First-principles data

- SbSeCl (space group P3m1, no. 156), ultrathin sheet, 2-layer slab: r2SCAN+D3(BJ) theoretical smallest valence-to-conduction band gap at the same k-point 1.054 eV
- Ta₃NbSe₈ (space group P3̄m1, no. 164): HSE06+D3(BJ) near-Fermi-level density of states (DOS, window half-width ≈ 0.4 eV) 0.398 states/eV per atom, mixing energy relative to TaSe₂ and NbSe₂ in the P3̄m1 structure -1.335 meV per atom
- W₃MoS₆Te₂ (space group P3m1, no. 156), neutral S vacancy (V_S) (site 4 of 6), calculated in a cell of 36 atoms: rVV10 (remark: doubtful) total magnetic moment per cell 0.188 μ_B, maximum local spin moment 0.040 μ_B
- Ba2SrCaS4 (space group Cmmm): r2SCAN Hill shear modulus 30.17 GPa, modulus of elasticity (Hill average) 75.14 GPa, mixing energy relative to Sr₃CaS₄ and Ba₃CaS₄ in the Cmmm structure 38.37 meV per atom, Poisson's ratio (Voigt–Reuss–Hill average) 0.245, vL (polycrystal) 4.902 km s⁻¹, transverse wave speed cT in a polycrystalline solid 2.847 km s⁻¹
- Ag4CuZn5 (space group P4/mmm), (110) surface, 8.4 Å film: HISS theoretical bandgap 0.00 eV
- CaPdBi (space group F4̄3m, no. 216), (110) slab, film 7.1 angstroms in thickness: r2SCAN near-Fermi-level density of states (DOS, window half-width ≈ 0.2 eV) 0.804 states/eV per atom
- VSn₂TaSe₈ (space group P2/m, no. 10), Sb dopant on a Se site (Sb_Se) (next to 1 Sn and 2 Ta), substituted fraction x = 1/16: PBEsol+DMFT maximum long-time d-shell magnetic moment in the paramagnetic phase 1.953 μ_B, largest unscreened (instantaneous) d-shell local moment 2.418 μ_B
- AgCu₄Sn (space group F4̄3m, no. 216), In dopant on a Sn site (In_Sn), substituted fraction x = 1/4: LDA near-Fermi-level density of states (DOS, window half-width ≈ 0.4 eV) 0.369 states/eV per atom
- Ca₃Ag₂F₈ (space group P2/m, no. 10), (100) slab, film 13.3 angstroms in thickness: HSE03+SOC theoretical bandgap 3.41 eV
- VB₂F₈ (space group C2/m, no. 12): r2SCAN+D3(BJ) theoretical max. energy gap near EF 2.952 eV, theoretical electronic gap between occupied and empty levels 2.952 eV
- MgZnTe₂ (space group Pna2₁, no. 33), (010) slab, film 4.4 angstroms in thickness: r2SCAN CBM depth below vacuum 2.69 eV
- tin sesquiselenide (space group Pnma, no. 62), (010) slab, film 4.0 angstroms in thickness: r2SCAN CBM depth below vacuum 3.68 eV